Calculated properties

Q: What does LAK on r²SCAN geometries give for an O atom (bonded to 4 Zn; 2.77 Å from the defect) at interstitial H (charge -1; as a hydroxyl; nearest metals Zn at 2.4 Å, Zn at 2.5 Å, Zn at 2.5 Å, Zn at 2.6 Å and Zn at 2.7 Å) in a-InZnO (In:Zn = 1:5) (remark: such values missed their lab check; a learned potential made the glass; metals trap two of the electrons, and in HSE06 such forms are almost never as stable as charge +1; includes a lasting rearrangement of the glass)?
A: The quadrupole coupling C_Q of ¹⁷O is 1.81 MHz.